transition-state theory on rev-vdW-DF2//r²SCAN+rVV10 predicts that the reaction O-H* + HfCl4 → O-HfCl3* + HCl at a full inhibitor layer of CF3C2H4SH (bound by CF3C2H4SH + OH* → C3H4SF3* + H2O; 3.3 per nm²) on amorphous HfO2 with 6.7 OH/nm² (1.19 nm² periodic slab, gas held at 10 Pa) (remark: not checked against measurements; an unconfirmed saddle; one patch of a glass that a learned potential made; with estimated vibrations) has a log10(k/s⁻¹) from the adsorbed state at 250 °C of 7.6, a common logarithm of the rate coefficient for the reverse process (per second) at 250 °C of 10.7 and a log10 of the reactive sticking coefficient at 250 °C of -1.4.

transition-state theory on r²SCAN+rVV10 (no better than guessing on published processes) gives the initial uptake of tetrakis(dimethylamido)hafnium with no inhibitor on bare Ru(10-10) versus amorphous HfO2 with 6.7 OH per nm² (precursor at 10 Pa) (remark: this method missed its lab check on sticking probabilities; first steps on ideal surfaces, not a film's selectivity; one patch of a glass that a learned potential made; this approach missed its lab check on selectivity; uptake on Ru(10-10) may be too high) a log10 of the uptake rate ratio of Ru(10-10) to HfO2 at 150 °C of 0.0, a log10 of the uptake rate ratio of Ru(10-10) to HfO2 at 250 °C of 0.0 and a log10 of the uptake rate ratio of Ru(10-10) to HfO2 at 350 °C of 0.0.

optB88-vdW//r²SCAN+rVV10 gives the reaction [C4H9S]* + TiI4 → I* + [C4H9S]TiI3 at a full inhibitor layer of butanethiol (bound by BuSH → C4H9S* + ½ H2; 5.7 per nm²) on clean Ru(0001) surface (1.57 nm² supercell) (remark: not checked against measurements; a higher saddle may lie on the way; an inhibitor lifts off the surface, over an unknown barrier; includes a rearrangement of the surface; the top may be a constrained point on the way into the layer) an apparent activation energy relative to the separated reactants of 1.87 eV.

transition-state theory on optB88-vdW//r²SCAN+rVV10 predicts that MoO2Cl2 adsorbed on a full inhibitor layer of butanethiol (bound by BuSH → C4H9S* + ½ H2; 5.0 per nm²) on Mo(110) surface covered by half a monolayer of oxygen on triply coordinated sites in a (2×1) pattern (1.82 nm² supercell) (remark: not checked against measurements; with estimated vibrations) has an Arrhenius E_a for molecular desorption at 400 °C of 0.64 eV, a base-10 logarithm of the rate constant for desorption of the intact molecule in s⁻¹ at 250 °C of 10.2, a base-10 logarithm of the rate constant for desorption of the intact molecule in s⁻¹ at 400 °C of 11.6 and a base-10 logarithm of the rate constant for desorption of the intact molecule in s⁻¹ at 550 °C of 12.5.

r²SCAN+rVV10 predicts that the reaction Hf(MeCp)2Me(OMe) → HfC13H17O(Cl)* + CH3* (in which the surface's Si-Cl bond parts, with what it took from the surface in brackets; Hf(MeCp)2Me(OMe) = methoxo(methyl)bis(methylcyclopentadienyl)hafnium) on Si(100)-(2×1):Cl with one Cl per dimer atom (1.18 nm² supercell) (remark: this method missed its lab check on barriers) has an activation barrier relative to the adsorbed state of 1.77 eV and an apparent activation energy relative to the separated reactants of 1.14 eV.

transition-state theory on r²SCAN+rVV10 predicts that the reaction C2H5S2* → C2H4 + HS* + S* at a full inhibitor layer of 1,2-ethanedithiol (bound by ethanedithiol → C2H5S2* + ½ H2; 3.4 per nm²) on clean TiN(100) (1.78 nm² supercell) (remark: this method missed its lab check on layers' densities and losses; a structure isn't fully relaxed; other bonds change too; the products may lie far above their lowest places; the reference surface relaxed to a lower form; with estimated vibrations) has a common logarithm of the rate coefficient for the reverse process (per second) at 250 °C of 0.5.

r²SCAN+rVV10 gives the reaction Ge-H* + Hf(NMe2)4 → Ge-Hf(NMe2)3* + HNMe2 (Hf(NMe2)4 = tetrakis(dimethylamido)hafnium) on Si0.5Ge0.5(100) with Si–Ge dimers each carrying OH on the Si and H on the Ge, the OH alternating sides along the row (1.22 nm² supercell) (remark: not checked against measurements; one random arrangement of the alloy) a reaction energy from the separated reactants to the adsorbed products of -1.42 eV, a ΔE, separated reactants → separated products of -0.46 eV, a ΔE_r for non-interacting reactants going to non-interacting products, with the surface annealed of -0.64 eV and a reaction energy for desorption of the gaseous product of 0.96 eV.

transition-state theory on HSE06-D3(BJ)//r²SCAN+rVV10 predicts that the reaction Mo(NtBu)2(NMe2)* + H2 → MoH(NtBu)(NHtBu)(NMe2)* on wurtzite CoO(0001) with 5.7 bridging OH per nm² (a model of cobalt's native oxide), carrying the product of O-H* + Mo(NtBu)2(NMe2)2 → O-Mo(NtBu)2(NMe2)* + HNMe2 (1.40 nm² periodic slab, gas held at 10 Pa) (remark: not checked against measurements; the reference surface relaxed to a lower form) has an Arrhenius parameter E_a for the rate constant from the adsorbed state at 250 °C of 1.12 eV, a log10(k/s⁻¹) from the adsorbed state at 250 °C of -1.0, a common logarithm of the rate coefficient for the reverse process (per second) at 250 °C of 2.1 and a log10(forward TOF / s⁻¹) at 250 °C, without the back reaction of -8.2.

transition-state theory on optB88-vdW//r²SCAN+rVV10 predicts that bis(2,4-dimethylpentadienyl)ruthenium adsorbed on a full inhibitor layer of aniline (bound by aniline → C6H6N* + ½ H2; 5.4 per nm²), less one molecule per cell, on clean Cu(111) surface (1.48 nm² supercell) (remark: not checked against measurements; with estimated vibrations) has a base-10 logarithm of the rate constant for desorption of the intact molecule in s⁻¹ at 150 °C of 11.2 and a base-10 logarithm of the rate constant for desorption of the intact molecule in s⁻¹ at 250 °C of 12.7.

transition-state theory on rev-vdW-DF2//r²SCAN+rVV10 gives the reaction C4H12NSi* + H2 → C4H13NSi + H* at a full inhibitor layer of bis(dimethylamino)dimethylsilane (bound by SiMe2(NMe2)2 + H* → SiC4H12N* + C2H7N; 2.0 per nm²) on a-MoO3 surface (4.1 OH nm⁻²) representing the native oxide of molybdenum (1.46 nm² periodic slab, gas held at 10 Pa) (remark: r2SCAN+rVV10 missed its lab check on layers' densities and losses; from a constrained structure, not a true saddle; one patch of a glass that a learned potential made; with estimated vibrations) a log10 of the net turnover frequency in s⁻¹ at 150 °C, neglecting competing reactions of -16.3, a log10 of the net turnover frequency in s⁻¹ at 250 °C, neglecting competing reactions of -12.4, a log10 of the net turnover frequency in s⁻¹ at 350 °C, neglecting competing reactions of -9.8 and a log10 of the net turnover frequency in s⁻¹ at 450 °C, neglecting competing reactions of -7.9.

RPBE//r²SCAN+rVV10 predicts that H2 adsorbed on a full inhibitor layer of acetylacetone (enol) (bound by Hacac → C5H7O2* + ½ H2; 2.7 per nm²) on clean Co(0001) surface (1.47 nm² supercell) (remark: r2SCAN+rVV10 missed its lab check on layers' densities and losses) has a non-dissociative adsorption energy (negative if bound) of 0.08 eV.

transition-state theory on ωB97M-V//r²SCAN+rVV10 predicts that the reaction HfCl4 → HfCl3* + Cl* at a full inhibitor layer of butanethiol (bound by BuSH + OH* → C4H9S* + H2O; 5.8 per nm²), less one molecule per cell, on hydroxyl-covered hexagonal La2O3(0001) (OH coverage 10.0 nm⁻²) (1.20 nm² periodic slab, gas held at 10 Pa) (remark: not checked against measurements; from a constrained structure, not a true saddle; other bonds change too; the inhibitors move aside, over an unknown barrier; the product can fall back, so it assumes a further step that takes 1 s; the slab has a lower form; the surface has many forms, and lower ones may exist; the top may be a constrained point on the way into the layer; with estimated vibrations) has a log10 of the net turnover frequency in s⁻¹ at 150 °C, neglecting competing reactions of 1.4, a log10 of the net turnover frequency in s⁻¹ at 250 °C, neglecting competing reactions of -0.2 and a log10 of the net turnover frequency in s⁻¹ at 350 °C, neglecting competing reactions of -2.3.

rev-vdW-DF2//r²SCAN+rVV10 predicts that the reaction [C4H9S]* + HfCpCl3 → Cl* + [C4H9S]Hf(C5H5)Cl2 (HfCpCl3 = trichloro(cyclopentadienyl)hafnium) at a full inhibitor layer of butanethiol (bound by BuSH → C4H9S* + ½ H2; 6.1 per nm²) on bare W(110) (1.48 nm² cell) (remark: not checked against measurements; an inhibitor lifts off the surface, over an unknown barrier; includes a rearrangement of the surface; the top may be a constrained point on the way into the layer) has an apparent activation energy relative to the separated reactants of 2.47 eV.

transition-state theory on r²SCAN+rVV10 gives the reaction O-H* + CCTBA → O-Co2(CO)6(C6H10·H)* (CCTBA = dicobalt hexacarbonyl tert-butylacetylene) at a full inhibitor layer of (dimethylamino)trimethylsilane (bound by SiMe3(NMe2) + H* → SiC3H9* + C2H7N; 2.8 per nm²) on amorphous SiO2 with 4.1 OH per nm² (1.45 nm² cell, gas at 10 Pa) (remark: not checked against measurements; a structure isn't fully relaxed; from a constrained structure, not a true saddle; one patch of a glass that a learned potential made; other bonds change too; the final products' energy is unknown; the slab has a lower form; with estimated vibrations) a log10 of the net turnover frequency in s⁻¹ at 150 °C, neglecting competing reactions of -47.1, a log10 of the net turnover frequency in s⁻¹ at 250 °C, neglecting competing reactions of -38.7 and a log10 of the net turnover frequency in s⁻¹ at 350 °C, neglecting competing reactions of -33.0.

transition-state theory on r²SCAN+rVV10 gives the reaction Mo(C6H6)(C6H6·H)* + H2 → MoH(C6H6)(C6H6·H)* + H* (with that H on an atom that held the fragment) on O-Mo(C6H6)(C6H6·H)*-decorated amorphous Ta2O5 (4.7 OH per nm²), made by O-H* + Mo(C6H6)2 → O-Mo(C6H6)(C6H6·H)* (1.27 nm² periodic slab, gas held at 10 Pa) (remark: not checked against measurements; a lower path may exist; one patch of a glass that a learned potential made; the slab has a lower form; with estimated vibrations) a log10 of the pre-exponential factor for the reaction from the adsorbed state in s⁻¹ at 250 °C of 11.5 and a log10(k/s⁻¹) from the adsorbed state at 250 °C of -1.0.

transition-state theory on rev-vdW-DF2//r²SCAN+rVV10 predicts that the reaction MoCl5 → MoCl4* + Cl* at a full inhibitor layer of phenylphosphonic acid (bound by PhPO3H2 + OH* → PC6H6O3* + H2O; 3.6 per nm²), less one molecule per cell, on amorphous Al2O3 with 7.2 OH/nm² (1.11 nm² periodic slab, gas held at 10 Pa) (remark: not checked against measurements; an unconfirmed saddle; one patch of a glass that a learned potential made; the reference layer relaxed to a lower form; the slab has a lower form; with estimated vibrations) has a log10(k/s⁻¹) from the adsorbed state at 400 °C of -2.7.